Relaxed structures from a DFT study of Sb on Ge's site at the 90° Shockley partial in Ge (Fd-3m)

They can include metastable forms and reference structures, such as a clean host or a free molecule. Learned potentials proposed many of the starting structures, and made any amorphous part.

The defect in the dipole's cell (Ge575Sb, charge +1), relaxed in r2SCAN:
576
Lattice="19.6666 -19.7399 -0.006 21.9507 19.7399 -0.0039 0 0 16.0607" pbc="T T T"
Ge 17.186 -13.555 0.05
Ge 24.104 -13.559 0.04
Ge 19.498 -12.735 0.038
Ge 26.371 -12.692 0.029
Ge 12.455 -10.277 0.036
Ge 19.462 -10.274 -0.005
Ge 14.795 -9.446 0
Ge 32.076 6.058 0.047
Ge 27.412 9.464 -0.002
Ge 22.744 10.286 -0.005
Ge 29.752 10.295 0.033
Ge 15.841 12.695 0.035
Ge 22.711 12.747 0.039
Ge 18.106 13.567 0.042
Ge 25.022 13.57 0.049
Ge 21.937 -16.855 0.101
Ge 17.294 -16.016 0.093
Ge 7.798 -6.941 0.057
Ge 10.13 -6.038 0.051
Ge 10.118 -3.516 0.073
Ge 33.175 -3.022 0.11
Ge 5.275 -2.867 0.116
Ge 36.938 2.881 0.108
Ge 9.038 3.029 0.116
Ge 32.094 3.533 0.072
Ge 4.539 3.729 0.102
Ge 34.411 6.958 0.051
Ge 18.007 16.019 0.101
Ge 24.919 16.031 0.095
Ge 20.276 16.866 0.105
Ge 39.637 -0.413 0.197
Ge 2.585 0.425 0.203
Ge 4.939 -0.407 0.27
Ge 37.286 0.424 0.269
Ge 32.725 -0.642 0.529
Ge 9.485 0.651 0.55
Ge 30.361 -0.666 1.532
Ge 11.86 0.667 1.492
Ge 16.443 -0.414 1.763
Ge 23.37 -0.405 1.836
Ge 18.803 0.415 1.826
Ge 25.72 0.436 1.795
Ge 29.775 -10.228 1.937
Ge 32.093 -7.103 1.941
Ge 25.225 -6.99 1.942
Ge 20.661 -6.163 1.943
Ge 27.526 -6.19 1.92
Ge 27.58 -3.75 1.886
Ge 20.766 -3.702 1.902
Ge 13.727 -3.628 1.899
Ge 29.894 -3.047 1.877
Ge 16.13 -2.863 1.892
Ge 23.097 -2.858 1.894
Ge 19.095 2.866 1.888
Ge 26.061 2.884 1.896
Ge 12.305 3.048 1.863
Ge 21.427 3.711 1.9
Ge 28.46 3.663 1.917
Ge 14.618 3.753 1.877
Ge 14.678 6.192 1.919
Ge 21.54 6.173 1.942
Ge 16.978 6.996 1.942
Ge 10.119 7.098 1.937
Ge 12.434 10.224 1.945
Ge 22.956 -12.731 2.041
Ge 15.97 -10.269 2.012
Ge 22.916 -10.276 1.995
Ge 18.3 -9.453 1.997
Ge 11.288 -9.418 2.045
Ge 25.207 -9.436 1.982
Ge 18.331 -6.989 1.953
Ge 11.303 -6.908 2.046
Ge 34.36 -6.25 2.04
Ge 13.662 -6.113 1.96
Ge 28.539 6.144 1.964
Ge 7.849 6.255 2.048
Ge 30.903 6.927 2.043
Ge 23.869 7.002 1.953
Ge 17.001 9.441 1.984
Ge 30.919 9.437 2.042
Ge 23.906 9.467 1.997
Ge 19.29 10.285 1.996
Ge 26.235 10.285 2.01
Ge 19.255 12.74 2.044
Ge 18.483 -16.846 2.109
Ge 20.773 -16.016 2.1
Ge 13.671 -13.582 2.068
Ge 20.663 -13.56 2.052
Ge 15.997 -12.742 2.051
Ge 6.586 -6.143 2.07
Ge 34.304 -3.818 2.107
Ge 6.506 -3.668 2.11
Ge 36.525 -2.887 2.111
Ge 8.825 -2.766 2.12
Ge 33.386 2.78 2.116
Ge 5.687 2.896 2.12
Ge 35.706 3.683 2.101
Ge 7.909 3.824 2.112
Ge 26.212 12.757 2.05
Ge 21.546 13.572 2.053
Ge 21.44 16.028 2.103
Ge 23.73 16.86 2.111
Ge 1.475 -0.417 2.205
Ge 40.746 0.431 2.197
Ge 36.164 -0.436 2.29
Ge 6.049 0.445 2.301
Ge 8.429 -0.324 2.486
Ge 33.781 0.336 2.47
Ge 12.925 -0.311 3.574
Ge 29.27 0.326 3.593
Ge 15.323 0.425 3.746
Ge 19.914 -0.418 3.844
Ge 26.871 -0.416 3.754
Ge 22.262 0.432 3.849
Ge 28.628 -9.448 3.947
Ge 28.63 -7.029 3.931
Ge 30.945 -6.33 3.93
Ge 24.112 -6.148 3.944
Ge 30.954 -3.929 3.903
Ge 17.277 -3.698 3.907
Ge 24.212 -3.689 3.902
Ge 19.636 -2.873 3.905
Ge 26.529 -2.861 3.882
Ge 12.557 -2.76 3.898
Ge 29.648 2.777 3.899
Ge 15.667 2.87 3.876
Ge 22.556 2.886 3.905
Ge 17.985 3.696 3.9
Ge 24.915 3.716 3.911
Ge 11.256 3.931 3.897
Ge 18.09 6.155 3.943
Ge 11.261 6.332 3.932
Ge 13.577 7.03 3.932
Ge 26.371 -12.69 4.044
Ge 19.462 -10.273 4.009
Ge 26.338 -10.257 3.994
Ge 14.794 -9.446 4.015
Ge 21.773 -9.446 3.997
Ge 14.823 -6.962 3.972
Ge 21.802 -6.986 3.955
Ge 17.176 -6.164 3.956
Ge 25.024 6.181 3.957
Ge 20.4 6.996 3.955
Ge 27.376 6.985 3.975
Ge 13.581 9.448 3.954
Ge 20.433 9.456 3.998
Ge 27.411 9.468 4.015
Ge 15.87 10.262 3.996
Ge 22.743 10.286 4.01
Ge 29.752 10.296 4.048
Ge 15.84 12.696 4.047
Ge 21.938 -16.854 4.116
Ge 17.292 -16.016 4.108
Ge 17.186 -13.556 4.064
Ge 24.104 -13.558 4.055
Ge 19.498 -12.735 4.053
Ge 12.455 -10.277 4.051
Ge 7.798 -6.941 4.072
Ge 10.13 -6.038 4.066
Ge 10.118 -3.516 4.088
Ge 33.171 -3.02 4.123
Ge 5.275 -2.867 4.131
Ge 36.937 2.881 4.122
Ge 9.038 3.028 4.132
Ge 32.089 3.533 4.08
Ge 4.54 3.729 4.117
Ge 32.077 6.056 4.061
Ge 34.41 6.958 4.066
Ge 22.712 12.747 4.054
Ge 18.105 13.567 4.057
Ge 25.023 13.57 4.064
Ge 18.007 16.02 4.113
Ge 24.92 16.031 4.11
Ge 20.275 16.866 4.118
Ge 39.628 -0.413 4.207
Ge 2.588 0.425 4.218
Ge 4.941 -0.407 4.285
Ge 37.273 0.421 4.272
Ge 32.722 -0.641 4.547
Ge 9.485 0.651 4.565
Ge 30.35 -0.658 5.511
Ge 11.86 0.667 5.507
Ge 16.44 -0.414 5.78
Ge 23.391 -0.404 5.842
Ge 18.798 0.416 5.845
Ge 25.751 0.429 5.783
Ge 32.09 -7.095 5.947
Ge 27.527 -6.186 5.932
Ge 20.77 -3.7 5.916
Ge 27.587 -3.746 5.893
Ge 13.726 -3.628 5.915
Ge 29.899 -3.039 5.881
Ge 16.128 -2.863 5.908
Ge 23.102 -2.856 5.905
Ge 19.094 2.867 5.905
Ge 26.071 2.877 5.907
Ge 12.305 3.048 5.879
Ge 28.473 3.646 5.911
Ge 21.425 3.713 5.917
Ge 14.618 3.752 5.892
Ge 14.678 6.19 5.935
Ge 15.971 -10.268 6.027
Ge 22.916 -10.275 6.01
Ge 29.775 -10.228 5.951
Ge 18.301 -9.452 6.012
Ge 25.207 -9.434 5.997
Ge 18.333 -6.987 5.968
Ge 25.227 -6.989 5.956
Ge 20.663 -6.162 5.958
Ge 13.661 -6.113 5.975
Ge 28.543 6.132 5.972
Ge 21.539 6.174 5.958
Ge 16.978 6.995 5.956
Ge 23.868 7.003 5.969
Ge 10.12 7.098 5.952
Ge 17.001 9.44 5.998
Ge 23.905 9.468 6.013
Ge 12.432 10.231 5.957
Ge 19.291 10.284 6.01
Ge 26.233 10.288 6.026
Ge 18.484 -16.845 6.123
Ge 20.774 -16.016 6.115
Ge 13.673 -13.58 6.082
Ge 20.664 -13.56 6.067
Ge 15.998 -12.741 6.066
Ge 22.956 -12.731 6.056
Ge 11.288 -9.418 6.059
Ge 11.302 -6.908 6.061
Ge 34.361 -6.25 6.053
Ge 6.586 -6.142 6.085
Ge 34.305 -3.819 6.114
Ge 6.506 -3.668 6.125
Ge 36.525 -2.886 6.124
Ge 8.825 -2.766 6.136
Ge 33.386 2.785 6.123
Ge 5.687 2.896 6.135
Ge 35.706 3.685 6.114
Ge 7.909 3.824 6.127
Ge 7.849 6.255 6.063
Ge 30.903 6.928 6.055
Ge 30.919 9.437 6.056
Ge 19.255 12.74 6.057
Ge 26.211 12.76 6.066
Ge 21.547 13.572 6.068
Ge 21.44 16.028 6.117
Ge 23.73 16.859 6.126
Ge 1.475 -0.417 6.217
Ge 40.746 0.431 6.205
Ge 36.166 -0.434 6.303
Ge 6.05 0.445 6.316
Ge 8.429 -0.324 6.502
Ge 33.787 0.342 6.473
Ge 12.924 -0.311 7.591
Ge 29.271 0.33 7.578
Ge 26.874 -0.414 7.762
Ge 15.322 0.425 7.763
Ge 28.631 -7.029 7.942
Ge 30.946 -6.329 7.942
Ge 30.955 -3.927 7.908
Ge 17.278 -3.698 7.921
Ge 24.215 -3.688 7.915
Ge 19.638 -2.872 7.919
Ge 26.532 -2.86 7.889
Ge 12.556 -2.761 7.914
Ge 19.92 -0.418 7.856
Ge 22.272 0.431 7.855
Ge 29.65 2.779 7.908
Ge 15.667 2.87 7.892
Ge 22.56 2.885 7.918
Ge 17.984 3.697 7.916
Ge 24.919 3.713 7.919
Ge 11.256 3.931 7.912
Ge 11.261 6.332 7.947
Ge 13.576 7.031 7.946
Ge 19.463 -10.272 8.024
Ge 26.338 -10.257 8.008
Ge 14.795 -9.445 8.03
Ge 21.774 -9.445 8.012
Ge 28.628 -9.447 7.961
Ge 14.823 -6.961 7.987
Ge 21.803 -6.985 7.97
Ge 17.177 -6.163 7.97
Ge 24.114 -6.147 7.958
Ge 18.09 6.156 7.959
Ge 25.026 6.18 7.97
Ge 20.399 6.997 7.97
Ge 27.378 6.984 7.981
Ge 13.58 9.45 7.965
Ge 20.433 9.457 8.013
Ge 27.412 9.466 8.027
Ge 15.87 10.26 8.01
Ge 22.743 10.287 8.025
Ge 21.937 -16.854 8.131
Ge 17.295 -16.014 8.122
Ge 17.188 -13.554 8.079
Ge 24.105 -13.558 8.07
Ge 19.5 -12.734 8.068
Ge 26.371 -12.69 8.059
Ge 12.456 -10.276 8.065
Ge 7.798 -6.941 8.087
Ge 10.13 -6.038 8.082
Ge 10.118 -3.516 8.104
Ge 33.175 -3.024 8.132
Ge 5.275 -2.867 8.146
Ge 36.94 2.884 8.133
Ge 9.038 3.029 8.147
Ge 32.09 3.538 8.088
Ge 4.54 3.729 8.132
Ge 32.078 6.06 8.073
Ge 34.411 6.96 8.079
Ge 29.752 10.295 8.063
Ge 15.842 12.693 8.058
Ge 22.711 12.748 8.07
Ge 18.107 13.566 8.071
Ge 25.022 13.571 8.08
Ge 18.008 16.019 8.124
Ge 24.919 16.031 8.125
Ge 20.277 16.866 8.133
Ge 39.639 -0.412 8.219
Ge 2.586 0.425 8.232
Ge 4.94 -0.407 8.3
Ge 37.29 0.425 8.276
Ge 32.736 -0.642 8.543
Ge 9.484 0.651 8.581
Ge 30.361 -0.667 9.484
Ge 11.859 0.667 9.523
Ge 16.442 -0.414 9.794
Ge 25.747 0.431 9.788
Ge 27.528 -6.189 9.945
Ge 20.77 -3.7 9.93
Ge 27.585 -3.749 9.901
Ge 13.727 -3.628 9.93
Ge 29.897 -3.04 9.886
Ge 16.13 -2.863 9.923
Ge 23.103 -2.856 9.917
Ge 23.388 -0.403 9.855
Ge 18.802 0.415 9.857
Ge 19.095 2.867 9.919
Ge 26.069 2.88 9.92
Ge 12.305 3.048 9.894
Ge 21.427 3.712 9.929
Ge 28.469 3.661 9.913
Ge 14.617 3.753 9.908
Ge 14.678 6.192 9.949
Ge 15.973 -10.266 10.042
Ge 22.917 -10.275 10.025
Ge 29.775 -10.227 9.966
Ge 18.302 -9.451 10.027
Ge 25.208 -9.435 10.011
Ge 32.093 -7.099 9.957
Ge 18.333 -6.987 9.983
Ge 25.227 -6.99 9.97
Ge 20.663 -6.161 9.972
Ge 13.662 -6.112 9.99
Ge 28.542 6.142 9.983
Ge 21.54 6.174 9.973
Ge 16.977 6.996 9.972
Ge 23.869 7.002 9.982
Ge 10.119 7.098 9.967
Ge 17 9.441 10.014
Ge 23.906 9.467 10.027
Ge 12.433 10.228 9.971
Ge 19.29 10.285 10.026
Ge 26.235 10.285 10.041
Ge 18.483 -16.845 10.139
Ge 20.773 -16.016 10.13
Ge 13.676 -13.575 10.096
Ge 20.664 -13.56 10.082
Ge 16.001 -12.738 10.08
Ge 22.957 -12.731 10.071
Ge 11.289 -9.417 10.074
Ge 11.303 -6.908 10.077
Ge 34.364 -6.259 10.066
Ge 6.586 -6.143 10.1
Ge 34.313 -3.828 10.118
Ge 6.506 -3.668 10.14
Ge 36.531 -2.889 10.138
Ge 33.393 2.801 10.129
Ge 35.714 3.692 10.127
Ge 7.909 3.824 10.142
Ge 7.849 6.255 10.078
Ge 30.905 6.928 10.069
Ge 30.92 9.438 10.072
Ge 19.255 12.74 10.073
Ge 26.212 12.757 10.081
Ge 21.546 13.572 10.084
Ge 21.439 16.028 10.132
Ge 23.73 16.86 10.141
Ge 8.825 -2.767 10.151
Ge 1.474 -0.416 10.234
Ge 40.745 0.432 10.223
Ge 5.687 2.896 10.15
Ge 36.197 -0.435 10.307
Ge 6.048 0.445 10.331
Ge 33.832 0.364 10.435
Ge 8.428 -0.324 10.517
Ge 29.232 0.384 11.494
Ge 12.925 -0.311 11.605
Ge 26.856 -0.42 11.771
Ge 15.323 0.425 11.777
Ge 30.959 -3.931 11.908
Ge 17.278 -3.698 11.937
Ge 24.21 -3.689 11.929
Ge 19.638 -2.873 11.934
Ge 26.531 -2.868 11.898
Ge 12.557 -2.76 11.929
Ge 19.92 -0.418 11.871
Ge 22.272 0.431 11.869
Ge 29.65 2.813 11.913
Ge 15.667 2.87 11.906
Ge 22.559 2.885 11.933
Ge 17.985 3.697 11.93
Ge 24.918 3.714 11.933
Ge 11.256 3.931 11.927
Ge 19.463 -10.273 12.04
Ge 26.339 -10.256 12.023
Ge 14.796 -9.445 12.045
Ge 21.774 -9.446 12.027
Ge 28.63 -9.446 11.976
Ge 14.824 -6.961 12.002
Ge 21.802 -6.986 11.985
Ge 28.631 -7.025 11.958
Ge 30.952 -6.336 11.954
Ge 17.177 -6.164 11.986
Ge 24.113 -6.149 11.972
Ge 18.09 6.155 11.974
Ge 25.026 6.18 11.985
Ge 11.261 6.333 11.963
Ge 13.576 7.032 11.962
Ge 20.399 6.996 11.985
Ge 27.379 6.981 11.999
Ge 13.58 9.451 11.981
Ge 20.433 9.456 12.028
Ge 27.412 9.464 12.044
Ge 15.87 10.261 12.027
Ge 22.743 10.286 12.04
Ge 21.937 -16.854 12.147
Ge 17.294 -16.015 12.138
Ge 17.187 -13.554 12.095
Ge 24.105 -13.558 12.086
Ge 19.499 -12.734 12.084
Ge 26.372 -12.69 12.074
Ge 12.456 -10.276 12.081
Ge 7.798 -6.941 12.102
Ge 10.13 -6.038 12.097
Ge 10.118 -3.516 12.119
Ge 33.19 -3.054 12.147
Ge 32.099 3.537 12.104
Ge 4.54 3.73 12.147
Ge 32.08 6.061 12.089
Ge 34.414 6.96 12.095
Ge 29.752 10.295 12.078
Ge 15.841 12.695 12.077
Ge 22.711 12.747 12.085
Ge 18.107 13.566 12.088
Ge 25.022 13.57 12.095
Ge 18.008 16.019 12.144
Ge 24.919 16.031 12.141
Ge 20.276 16.866 12.149
Ge 5.275 -2.867 12.162
Ge 39.635 -0.412 12.237
Ge 2.585 0.425 12.248
Ge 36.938 2.885 12.151
Ge 9.038 3.029 12.162
Ge 4.939 -0.407 12.315
Ge 37.283 0.426 12.301
Ge 32.917 -0.649 12.527
Ge 9.484 0.651 12.595
Ge 11.86 0.667 13.538
Sb 30.383 -0.613 13.597
Ge 16.442 -0.414 13.809
Ge 25.749 0.437 13.807
Ge 27.546 -3.76 13.926
Ge 20.77 -3.7 13.945
Ge 13.727 -3.628 13.945
Ge 29.886 -3.17 13.929
Ge 16.129 -2.863 13.938
Ge 23.103 -2.857 13.934
Ge 23.39 -0.405 13.869
Ge 18.802 0.415 13.872
Ge 19.095 2.867 13.934
Ge 26.066 2.884 13.936
Ge 12.305 3.048 13.909
Ge 28.467 3.65 13.938
Ge 21.427 3.712 13.945
Ge 14.618 3.753 13.922
Ge 22.914 -10.278 14.04
Ge 29.775 -10.227 13.982
Ge 18.301 -9.453 14.042
Ge 25.205 -9.44 14.027
Ge 32.092 -7.095 13.978
Ge 18.332 -6.988 13.998
Ge 25.218 -6.996 13.986
Ge 20.663 -6.162 13.988
Ge 27.52 -6.2 13.964
Ge 13.662 -6.113 14.005
Ge 28.544 6.135 14.002
Ge 14.678 6.192 13.965
Ge 21.54 6.173 13.988
Ge 16.978 6.996 13.987
Ge 23.869 7.002 13.998
Ge 10.12 7.099 13.982
Ge 17.001 9.441 14.03
Ge 23.906 9.467 14.042
Ge 12.433 10.23 13.987
Ge 19.291 10.285 14.041
Ge 20.773 -16.017 14.146
Ge 13.673 -13.579 14.113
Ge 20.662 -13.561 14.098
Ge 15.999 -12.741 14.097
Ge 22.955 -12.733 14.087
Ge 15.971 -10.268 14.057
Ge 11.289 -9.418 14.09
Ge 11.302 -6.908 14.092
Ge 34.364 -6.255 14.087
Ge 6.586 -6.143 14.116
Ge 35.709 3.686 14.146
Ge 7.849 6.256 14.093
Ge 30.905 6.926 14.086
Ge 30.919 9.437 14.087
Ge 26.235 10.285 14.056
Ge 19.254 12.74 14.089
Ge 26.212 12.758 14.096
Ge 21.546 13.572 14.099
Ge 21.439 16.029 14.149
Ge 18.482 -16.846 14.155
Ge 34.311 -3.823 14.157
Ge 6.506 -3.668 14.155
Ge 36.53 -2.886 14.157
Ge 8.825 -2.766 14.166
Ge 1.473 -0.417 14.25
Ge 40.743 0.431 14.24
Ge 33.385 2.791 14.156
Ge 5.687 2.896 14.166
Ge 7.909 3.825 14.158
Ge 23.73 16.86 14.157
Ge 36.192 -0.431 14.34
Ge 6.049 0.445 14.347
Ge 8.428 -0.324 14.533
Ge 33.819 0.354 14.532
Ge 12.925 -0.311 15.62
Ge 26.801 -0.419 15.819
Ge 15.323 0.425 15.792
Ge 29.157 0.393 15.799
Ge 24.203 -3.692 15.949
Ge 19.638 -2.873 15.949
Ge 26.521 -2.87 15.936
Ge 12.557 -2.76 15.944
Ge 19.921 -0.419 15.884
Ge 22.273 0.431 15.885
Ge 15.667 2.87 15.921
Ge 22.559 2.885 15.948
Ge 17.985 3.697 15.946
Ge 11.256 3.931 15.942
Ge 26.336 -10.258 16.04
Ge 28.627 -9.45 15.992
Ge 21.773 -9.447 16.043
Ge 14.823 -6.962 16.017
Ge 21.8 -6.988 16.001
Ge 28.627 -7.032 15.977
Ge 30.948 -6.351 15.982
Ge 17.177 -6.164 16.001
Ge 24.11 -6.151 15.99
Ge 30.965 -3.952 15.979
Ge 17.278 -3.698 15.951
Ge 29.636 2.828 15.958
Ge 24.917 3.715 15.952
Ge 18.09 6.155 15.989
Ge 25.026 6.181 16
Ge 11.261 6.333 15.978
Ge 13.576 7.032 15.977
Ge 20.4 6.996 16
Ge 27.379 6.98 16.016
Ge 13.58 9.451 15.997
Ge 20.433 9.456 16.044
Ge 15.87 10.261 16.042
